At the r2SCAN meta-GGA level, MgZrRu2 in Fm-3m shows a formation energy from the elements of -0.32 eV/atom.